w-AlN:Sc with Sc at 41.7% of cation sites, stress-free, one quasi-random Al28Sc20N48 cell, lowest unconstrained path found for polarization reversal in 48 formula units by HSE06 on r2SCAN+rVV10 geometries (remark: not checked against measurements; its saddle is one of uniform reversal) → switching barrier E$_{b}$ 37.1 meV per formula unit
amorphous Al$_{2}$O$_{3}$ surface with an OH density of 7.2 nm⁻², full inhibitor layer of dichlorodimethylsilane (bound by SiMe2Cl2 + H* → SiC2H6Cl* + HCl), 1.11 nm² cell, 3.6 molecules per nm² by rev-vdW-DF2//r2SCAN+rVV10 (remark: r2SCAN+rVV10 missed its lab check on layers' densities and losses; one patch of a glass that a learned potential made; the slab has a lower form) → average ΔE of reaction per molecule -0.36 eV, reaction energy of putting back the most weakly held molecule 0.12 eV
amorphous Ta45Si30N25, melt-quenched by LDA on PBEsol geometries (remark: a learned potential made the glass) → density of states at the Fermi level 0.40 states/(eV atom)
bare Rh(111) surface, C atom (bonded to 2 H and 2 C; C-C 1.52 Å) of intact adsorbed BuSH, coverage 1.01 per nm² by RPBE ΔSCF on r2SCAN+rVV10 geometries (remark: not checked against measurements; at best metastable, as a reacted form is lower) → core-level C 1s binding-energy shift (relative to C bonded to 2 H and 2 C in gaseous BuSH, 1.52 and 1.53 Å from its heavy neighbours, after adding the adsorbate-free surface's work function) -1.10 eV
InGaZnO$_{4}$ (amorphous), reaction Ga-O + H2 → Ga-H + H-O of one molecule with one Ga-O bond, at one 1.89 Å bond picked for a low transition state, with the attacked Ga bonded to 5 O, and the leaving O to 2 Ga and 1 Zn at angles of 96° and 149° to the bond by transition-state theory on r2SCAN+rVV10 (remark: not checked against measurements; a learned potential made the glass; other bonds change too; may be several orders of magnitude too high; the search is unsure in glasses with a metal; reducing the cations instead may be far more favourable; the attacked bond doesn't fully break; no tunnelling or back reaction) → base-10 logarithm of the per-bond reaction rate in s⁻¹ under equilibrium with the gas phase (p = 1 bar, T = 25 °C) -11.2
gas-phase dissociation IrCp(CO)(PF3) → Ir(CO)(PF3) + Cp by r2SCAN-D4//ωB97X-D3(BJ) (remark: not checked against measurements) → bond dissociation energy D_0 4.27 eV
a single Ti adatom at a close-packed step of Mo(110) by transition-state theory on r2SCAN+rVV10 (remark: this method missed its lab check on barriers; the slab's magnetism may be an artefact) → step-edge diffusion hop rate per path along the lower side of the step at 25 °C 38000 s⁻¹, step-edge diffusion hop rate per path along the lower side of the step at 100 °C 1.5e+06 s⁻¹, step-edge diffusion hop rate per path along the lower side of the step at 250 °C 9.3e+07 s⁻¹, step-edge diffusion hop rate per path along the lower side of the step at 400 °C 9.4e+08 s⁻¹
a-InGaZnO (In:Ga:Zn = 2:2:1), Zn atom (bonded to 4 O at 1.89 to 2.16 Å), defect-free, quenched sample 6 by HSE06 on r2SCAN geometries (remark: such values missed their lab check; a learned potential made the glass) → C_Q (e²qQ/h) of ⁶⁷Zn 29.8 MHz
hydroxylated monoclinic HfO$_{2}$(-111) surface (2.3 terminal OH/nm², 2.3 bridging OH/nm²), surface O atom (bonded to 3 Hf, and to Si of the adsorbate; 1.1 Å below the adsorbate-free surface's top heavy atom) beside the adsorbed product of the step O-H* + Si2Cl6 → O-Si(SiCl3)Cl2* + HCl (SiCl3 = trichlorosilyl), coverage 0.76 per nm² by HSE06 ΔSCF on r2SCAN+rVV10 geometries (remark: its lab check passed, but had no case like this; the product may have lower forms) → O 1s binding energy (referenced to the vacuum level of the adsorbate-free surface, calibrated to one measured line) 535.84 eV, O 1s core-level shift with respect to the substrate line 0.64 eV
reaction Co(CO)3(NO)(g) + 2 SiH3N(CH3)2(g) → CoSi2(s) + 2 CH3NCH2(g) + 3 CO(g) + 4 H2(g) + NO(g) by r2SCAN+rVV10//rev-vdW-DF2 (remark: this method missed its lab check, putting depositions too far uphill) → reaction energy (electronic) 5.26 eV, Gibbs free energy change at 200 °C for gaseous reactants and products each at 1 bar 0.35 eV, Gibbs free energy change at 300 °C for gaseous reactants and products each at 1 bar -0.53 eV, Gibbs free energy change at 400 °C for gaseous reactants and products each at 1 bar -1.41 eV
polar o-phase (Pca21) ZrO$_{2}$ (110) film with 8 layers of metal ions and vacuum on both sides, polar axis c, bare by r2SCAN+rVV10 (remark: not checked against measurements) → ⟨d$_{bond}$⟩ in cation layer 1 from the surface (both faces averaged) 2.075 angstrom, ⟨d$_{bond}$⟩ in cation layer 2 from the surface (both faces averaged) 2.143 angstrom, ⟨d$_{bond}$⟩ in cation layer 3 from the surface (both faces averaged) 2.144 angstrom, ⟨d$_{bond}$⟩ in cation layer 4 from the surface (both faces averaged) 2.148 angstrom
RuSi in Pm-3m, antisite disorder, long-range order parameter 0.51, where 1 is ordered and 0 random by DFT (PBEsol) (remark: the lattice partly rebuilt itself on relaxing; a cell changed shape, which a film might not allow) → mass density 8.07 g cm⁻³, relative volume difference from the pristine crystal with the same number of sites (uncertain by 0.5 percentage points or more) 7.4 %